{"formula": "interstitial H near the pseudomorphic In₀.₅Ga₀.₅As/InP(001) interface", "case": "8.9 Å into In₀.₅Ga₀.₅As from interface 1, bonded to 1 As in charge state +1 and to 1 Ga in charge state -1", "xc": "HSE06 hybrid DFT", "remark": "one site in one model; this method missed its lab check", "U_eff = E(q+1) + E(q−1) − 2E(q) at q = 0 [eV]": -0.67}
{"formula": "gaseous Ni(PH3)", "case": "name: (phosphine)nickel", "xc": "r2SCAN-D4//ωB97X-D3(BJ)", "remark": "not checked against measurements; the double hybrid and the other functionals disagree; this method's vertical and adiabatic electronic energies are in an impossible order, so at least one is poor", "vertical electron affinity [eV]": 0.45}
{"formula": "amorphous indium gallium zinc oxide with an atomic ratio of In:Ga:Zn = 2:1:3", "case": "In atom (bonded to 5 O; 3.78 Å from the defect) at an O vacancy holding one H (charge +1; as H on metal; the missing O was bonded to 1 In, 1 Ga and 1 Zn; nearest metals Zn at 1.9 Å, In at 2.2 Å, In at 3.0 Å, Zn at 3.1 Å and Zn at 3.1 Å)", "xc": "r2SCAN meta-GGA", "remark": "such values missed their lab check, which had only other elements; a learned potential made the glass; includes a lasting rearrangement of the glass", "nuclear quadrupole interaction constant C_Q(¹¹⁵In) [MHz]": 412, "η (EFG)": 0.35}
{"formula": "gas-phase protolysis Pt(CH3)(cod)I + HI → Pt(cod)I2 + CH4", "case": "cod: 1,5-cyclooctadiene", "xc": "ωB97X-D3(BJ)", "Δ‡S at 298 K and 1 bar (singlet PES, referenced to separated reactants) [J/(mol K)]": -159.5, "zero-point vibrational energy contribution to the enthalpy of activation from separated reactants along the singlet path [kJ/mol]": 1.9}
{"formula": "Nb5/Ta(110)", "case": "minimum-energy configuration found, non-reacted with the surface", "xc": "DFT (PBEsol)", "remark": "the same calculation in r2SCAN+rVV10 missed its lab check", "energy gain per atom on clustering of isolated adatoms (positive if clustering is favourable) [eV]": 0.73, "reaction energy for cluster(N) → cluster(N−1) + isolated adatom, all adsorbed [eV]": 0.90, "energy per atom relative to the bulk metal [eV]": 0.47, "dissociation energy into adsorbed 3-atom and 2-atom clusters [eV]": 1.15}
{"formula": "alpha-quartz silica", "sg": "P3₂21, trigonal", "case": "Pd interstitial defect", "xc": "DD-RSH-CAM", "distance between Pd and its nearest neighbor O in the +3 charge state [Å]": 1.92}
{"formula": "Mg-doped GaP (F-43m, 3.9×10²⁰ cm⁻³, 1.56% of Ga sites substituted)", "case": "neutral dopants in a periodic supercell, undoped r2SCAN lattice parameters, without SOC", "xc": "TASK on r2SCAN geometries", "remark": "not checked against measurements", "valence-band shift ΔE_v relative to the undoped crystal, aligned at the host cores [eV]": 0.046, "Bloch spectral weight of the VB edge [%]": 96, "Mg character of the VBM [%]": 0.3, "CBM energy of the doped crystal relative to the pristine CBM, after alignment at the host cores [eV]": 0.029, "CBM spectral weight [%]": 99, "Mg character of the CBM [%]": 0.1}
{"formula": "Hf(NH₃)Cl₃(ad) → Hf(HCl)(NH₂)Cl₂(ad) on HfN(100) (Hf/N-terminated)", "xc": "rev-vdW-DF2", "TS N···H distance (bond cleavage) [Å]": 2.32, "Cl–H distance in the transition state, forming bond [Å]": 1.31, "magnitude of the TS imaginary frequency with the slab atoms held fixed [1/cm]": 202, "transition-state net Bader charge of the adsorbate [e]": -0.52, "change in forward activation energy on including zero-point energy [eV]": -0.15}
{"formula": "Ti₂AlC", "sg": "P6₃/mmc, hexagonal", "case": "Al-site In", "xc": "r2SCAN meta-GGA", "remark": "not checked against measurements", "heat of solution of indium (references: bulk In and bulk Al) [eV]": 0.07}
{"formula": "interstitial Li in amorphous Ta₇₅Si₂₅", "case": "relaxation started from the biggest holes in the network, averaged over sites", "xc": "r2SCAN meta-GGA", "remark": "a learned potential made the glass", "net Bader charge on Li in the relaxed resting position [e]": 0.78, "volume of the Bader basin of Li at its resting site [Å^3]": 2.5, "magnetic moment of Li at its equilibrium site [μ_B]": 0, "separation of the lithium atom from its closest neighbor in the relaxed state [Å]": 2.27}
{"formula": "short-circuited TiN(111)/Al₀.₆₇Sc₀.₃₃N(0001)/TiN(111) capacitor with a wurtzite film and Ti-terminated electrodes", "case": "8 ML (cation planes), minority cation in zigzag chains, rocksalt TiN strained in-plane to the film, sharp interfaces, single domain, interfacial metal layer of the top electrode replaced by Ta, P pointing toward the top interface", "xc": "TASK on r2SCAN+rVV10 geometries", "remark": "not checked against measurements; the electrode is strained by up to 5.6%", "change in the top-interface n-type Schottky barrier height relative to the unmodified interface [eV]": -0.24}
{"formula": "bare Ag(111) surface", "case": "ordered monolayer of the phosphonic acid C6H7O3P (R-PO(OH)2 → RPO3H* + ½ H2, R = phenyl)", "xc": "optB88-vdW on rev-vdW-DF2 geometries", "remark": "not checked against measurements; a small difference, which magnifies errors", "differential reaction energy per molecule from 3.47 to 3.97 molecules/nm² (negative = favorable) [eV]": -2.6, "differential reaction energy per molecule from 3.97 to 4.63 molecules/nm² (negative = favorable) [eV]": -2.1}
{"formula": "gas-phase ion-pair formation e⁻ + SiEt(NMe2)2 → SiEt(NMe2)⁻ + NMe2⁺ (rearranged) + e⁻", "xc": "CCSD(T)//ωB97X-D3(BJ)", "remark": "not checked against measurements", "thermodynamic threshold energy at 0 K [eV]": 8.07}
{"formula": "AbC BcA-stacked parallel GeI₂ bilayer", "case": "stacking order: bottom → top, anions: uppercase", "xc": "rev-vdW-DF2", "remark": "not checked against measurements", "rigid-layer shear mode frequency [1/cm]": 11.5, "rigid-layer breathing mode frequency [1/cm]": 24.6}
{"formula": "single adsorbed iridium atom on (111)-oriented gold strained 3% in biaxial tension", "xc": "r2SCAN+rVV10", "remark": "the adatom is metastable, as it's lower once it enters or rearranges the surface; functionals disagree on its spin", "energy change on exchange with a top-layer atom [eV]": -1.256}
{"formula": "shorted capacitor with a tetragonal PbTiO₃ (001) ferroelectric layer (P4mm) on SrRuO₃(001) with SrO termination and under Pd(001)", "case": "17 cation planes thick, ending in TiO2, cubic perovskite SrRuO3 and fcc Pd strained to fit the film, abrupt single-domain model, polarized away from the top interface, at the interface that the polarization points toward", "xc": "r2SCAN+rVV10", "remark": "not checked against measurements", "areal density of Ti(film)–Sr(electrode) contacts [per nm²]": 26.6, "d_min(Ti_film–Sr_electrode) [Å]": 3.44, "⟨d⟩ of Ti(film)–Sr(electrode) contacts [Å]": 3.44, "areal density of Pb(film)–Sr(electrode) contacts [per nm²]": 6.6, "d_min(Pb_film–Sr_electrode) [Å]": 3.99, "⟨d⟩ of Pb(film)–Sr(electrode) contacts [Å]": 3.99}
{"formula": "loss of one H atom from adsorbed CH₃C(CH₂)NH₂ to the Pt(111) surface, leaving CH₃C(CH)NH₂* and H*", "xc": "r2SCAN+rVV10//rev-vdW-DF2", "remark": "the same calculation in rev-vdW-DF2 missed its lab check", "barrier height from the adsorbed reactant to the transition state [eV]": 0.84, "transition-state energy referenced to the vapour-phase reactant [eV]": -1.59}
{"formula": "product complex of the gas-phase ligand exchange Nb((CH3)3CN)(N(CH3)2)3 + SiH2I2 → Nb((CH3)3CN)(N(CH3)2)2I + SiH2IN(CH3)2", "case": "singlet state", "xc": "r2SCAN-D4//ωB97X-D3(BJ)", "remark": "not checked against measurements", "enthalpy change from the free reactants at 298 K [kJ/mol]": -144.4}
{"formula": "amorphous indium gallium zinc oxide with an atomic ratio of In:Ga:Zn = 1:4:1", "case": "In atom (with a share of the trapped electrons; neighbours O at 2.12, 2.14 and 2.15 Å; nearest metal Ga at 2.72 Å; 3.57 Å from the defect) at interstitial H (charge -1; as a hydroxyl; nearest metals Ga at 2.5 Å, Ga at 2.5 Å, Ga at 2.7 Å, Ga at 2.9 Å and Zn at 2.9 Å)", "xc": "r2SCAN meta-GGA", "remark": "a learned potential made the glass; metals trap two of the electrons, and in HSE06 such forms are almost never as stable as charge +1; includes a lasting rearrangement of the glass", "excess s-electron population in the atomic sphere over that of the same atom in the absence of the defect": 0.24}
{"formula": "niobium disilicide", "sg": "P6₂22, hexagonal", "case": "Ru interstitial defect", "xc": "r2SCAN meta-GGA", "remark": "not checked against measurements", "E_sol(Ru) vs. bulk Ru [eV]": 2.43}
{"formula": "Sn-doped polar orthorhombic ZrO₂ (Pca2₁) with Sn on 6.25% of cation sites", "case": "Zr₃₀Sn₂O₆₄ SQS supercell, one configuration, matched to the polar phase's (001) plane at 0% biaxial strain, own lowest-energy orientation", "xc": "HSE06 on r2SCAN+rVV10 geometries", "remark": "not checked against measurements", "ΔE_HOMO relative to the polar Pca2_1 film, aligned at the anions [eV]": 0.00, "CBM relative to the polar Pca21 film's CBM, anion-aligned [eV]": 0.00}
{"formula": "uncharged aqueous species [Ru(C₅H₇O₂)(OH)₃(H₂O)]", "case": "octahedral, triplet, ligand bound by 2 carbonyl O; ligand, in any protonation state: acetylacetonate", "xc": "ωB97M-V/SMD//B3LYP-D4 with 12 explicit outer waters", "sum of IAO charges on the outer-shell water molecules [e]": -0.08}
{"formula": "tungsten carbide", "sg": "P6̄m2, hexagonal", "case": "sulfur trapped by the tungsten vacancy, S coordinated by 2 C", "xc": "r2SCAN meta-GGA", "S Bader charge [e]": 0.06, "S Bader volume [Å^3]": 12.3}
{"formula": "AlH(CH₃)₂Cl* + Cu* → AlH(CH₃)Cl* + Cu(CH₃)* on η2-CuAl(001) (axes b < c < a) with mixed Al/Cu termination", "xc": "harmonic transition-state theory on optB88-vdW//rev-vdW-DF2", "remark": "the same calculation in rev-vdW-DF2 missed its lab check on barriers; the saddle is only one stage's, and another may be higher; DFT didn't follow the whole path", "log10(k_f/s⁻¹) at 200 °C, per site at unit coverages": 3.0, "log10(k_f/s⁻¹) at 300 °C, per site at unit coverages": 4.6, "log10(k_f/s⁻¹) at 400 °C, per site at unit coverages": 5.7, "common logarithm of the rate constant of the back reaction in s⁻¹ per site, at 300 °C and unit coverages": 2.4}
{"formula": "Zn-for-Si substitution near the interface of a-SiO₂ capping a-InGaZnO₄ (model 2)", "case": "layer: amorphous SiO₂, distance from interface 2: 1.9 Å, bonded atoms: 4 O", "xc": "HSE06 hybrid DFT", "remark": "one site in one model", "total spin magnetisation in charge state 0 [μ_B]": 0.00, "minimum bond length at the Zn atom (Zn–O bond), charge state 0 [Å]": 1.828, "atomic charge of Zn in the intrinsic atomic orbital basis, charge state 0 [e]": 1.51}
{"formula": "Cl on O's site in amorphous In-Ga-Zn oxide (In:Ga:Zn = 2:2:1)", "case": "mean over sites", "xc": "HSE06 (relaxed in HSE06) + transition-state theory with r2SCAN prefactors", "remark": "a learned potential made the glass; not checked against measurements; a lower hop is often missed; one hop doesn't show how mobile it is", "log10(rate/s⁻¹) of the lowest-barrier Cl hop to a new site, q = +1, T = 100 °C": -2.2, "log10(rate/s⁻¹) of the lowest-barrier Cl hop to a new site, q = +1, T = 250 °C": 2.3, "log10(rate/s⁻¹) of the lowest-barrier Cl hop to a new site, q = +1, T = 400 °C": 4.8}
{"formula": "shorted capacitor of polar (Pca21) Hf0.5Zr0.5O2 (001) on Ti-ended TiN(111) and under Ta-ended TaN(111)", "case": "8 cation planes thick, ordered alloy, rock-salt TiN and rock-salt TaN strained to fit the film, abrupt single-domain model, polarization counted from cubic fluorite, at the top electrode", "xc": "r2SCAN+rVV10", "remark": "this method missed its lab check; an electrode reconstructed; includes any change in the interface's bonding", "ferroelectric modulation of the electron barrier height (polarisation away from minus towards the electrode) [eV]": -0.80, "effective charge-screening length l_eff [Å]": -0.064}
{"formula": "unsupported ultrathin film of rutile-phase TiO₂ (P42/mnm) consisting of 6 cation planes parallel to (101)", "case": "2×1 cell, 1 × (O → 2 Cl) on each face, 50 Å² cell", "xc": "r2SCAN+rVV10", "remark": "not checked against measurements; the k-mesh can miss a band edge", "EA (bulk band edge, mean of both faces) [eV]": 5.89}
{"formula": "amorphous In-Ga oxide (In:Ga = 3:1)", "case": "hydroxyl's O at interstitial H (charge +1)", "xc": "LAK with a full core hole on r2SCAN geometries", "remark": "such values missed their lab check; a learned potential made the glass; some sites aren't minima in HSE06; some sites include a lasting rearrangement of the glass", "mean shift of the O K-edge absorption onset for the 9 sites coordinated by 2 In and 1 Ga, relative to the same atom in the defect-free structure [eV]": 2.02, "averaged shift in the absorption threshold energy of the O K edge relative to the same atom without the defect, 17 sites bonded to 3 In [eV]": 2.03, "mean shift of the O K-edge absorption onset for the 3 sites coordinated by 1 In and 1 Ga, relative to the same atom in the defect-free structure [eV]": 2.11, "O K-edge XAS center-of-mass shift vs. the same atom with no defect (avg. of 33 sites) [eV]": 0.98, "shift in the center of gravity of the O K-edge absorption spectrum relative to the same atom in the defect-free structure, lowest value among 33 sites [eV]": 0.67, "shift in the centre of gravity of the O K-edge absorption with respect to the same atom in the absence of the defect, maximum across 33 sites [eV]": 1.55}
{"formula": "GaN(101̄0) with a single OH on each outermost Ga and a single H on each outermost N", "case": "recoil ejection of NH from the surface, NH with 3 N-Ga bonds to the surface given 8.318 eV of translational energy straight out along the normal, its N starting 2.22 Å under the highest atom, single run in a 0.99 nm² cell at 0 K", "xc": "r2SCAN molecular dynamics", "upward displacement of the NH after 5.36 fs [Å]": 0.54, "upward displacement of the NH after 11.88 fs [Å]": 1.06, "upward displacement of the NH after 20.65 fs [Å]": 1.51, "upward displacement of the NH after 36.99 fs [Å]": 2.02, "upward displacement of the NH after 55.36 fs [Å]": 2.51, "upward displacement of the NH after 80.17 fs [Å]": 3.01}
{"formula": "amorphous In-Zn mixed oxide with a molar In-to-Zn ratio of 2:1", "case": "Zn atom (bonded to 4 O at 1.86 to 2.09 Å), undefected host, quenched structure no. 6", "xc": "LAK on r2SCAN geometries", "remark": "such values missed their lab check; a learned potential made the glass", "⁶⁷Zn NQCC (C_Q) [MHz]": 26.2}
{"formula": "bare Pd(111)", "case": "surface Pd atom (bonded to 9 Pd, and to C of the adsorbate; 0.1 Å above the adsorbate-free surface's top heavy atom; one of 2 alike) beside intact adsorbed Mo(CO)6, coverage 0.95 per nm²", "xc": "r2SCAN ΔSCF on r2SCAN+rVV10 geometries", "remark": "its lab check passed, but had no case like this; at best metastable, as a reacted form is lower", "Pd 3d5/2 binding energy (referenced to the Fermi level, calibrated to one measured line) [eV]": 335.90, "ΔBE(Pd 3d5/2) vs. the substrate peak [eV]": 0.82, "initial-state contribution to the Pd 3d5/2 core-level shift relative to the substrate peak [eV]": 0.38, "Pd 3d5/2 core-level shift from the substrate line (final-state part only) [eV]": 0.44}